Calculated properties

compound  space group  measured  method  remark  result
tetragonal SrAlS2F  P4/mmm, no. 123  -  DFT (PBEsol)  -  enthalpy of formation -2.09 eV per atom
delta-ZrH2  Fm-3m  ZrH2 (I4/mmm): density = 5.61 g/cm³ (298 K)  DFT (PBE)  -  cell length a 4.808 angstrom; D_calc 5.574 g cm⁻³; nearest-neighbor distance averaged over all atoms 2.082 angstrom
Sr2LaRuO6  R-3  -  MACE-MPA-0 (machine-learned potential)  not the ground state  volume 15.1 Å3/atom
monoclinic ordered GeS0.25Se0.5Te0.25  Pm, no. 6  -  DFT (LDA)  -  hole effective mass (harmonic mean over directions) 0.514 m₀